First-principles data

Task: estimate the r2SCAN result for Heusler SnPd2Y.
Answer: mass density 9.07 g/cm3, ΔE vs. competing phases 27 meV per atom, cohesive energy 4.78 eV/atom and N(EF) 0.46 per eV per atom

Task: estimate the PBE result for β-tin(II) sulfide.
Answer: mass density 4.99 g/cm3, ΔE vs. competing phases 17 meV per atom and cohesive energy 3.55 eV/atom
In experiments on SnS (Pnma), the cohesive energy is 682 kJ/mol, or 3.53 eV per atom (heats of formation). In experiments on SnS (orthorhombic, Pnma), the density is 5.08 g/cm³.

Task: estimate the r2SCAN result for tetragonal K2AgC2N2 (space group I4/mmm).
Answer: mass density 2.32 g/cm3 and cohesive energy 4.29 eV/atom

Task: estimate the r²SCAN+U result for monoclinic CrVO5P (space group C2/c).
Answer: mass density 4.04 g/cm3 and ΔE vs. competing phases -7 meV per atom

Task: estimate the r2SCAN result for rhombohedral Pt4B3 (space group R3m).
Answer: mass density 15.62 g/cm3, cohesive energy 6.04 eV/atom and N(EF) 0.20 per eV per atom

Q: What does r2SCAN give for GdMg3N3 (space group P63/mmc)?
A: The mass density is 4.83 g/cm3, the ΔE vs. competing phases is 51 meV per atom and the cohesive energy is 4.48 eV/atom.

Task: estimate the r2SCAN result for cubic BeLi3H5 (space group P-43m).
Answer: mass density 0.78 g/cm3, ΔE vs. competing phases 68 meV per atom and cohesive energy 2.56 eV/atom

Task: estimate the r²SCAN+U result for Li3Co5O8 (space group R-3m).
Answer: mass density 5.38 g/cm3 and ΔE vs. competing phases 35 meV per atom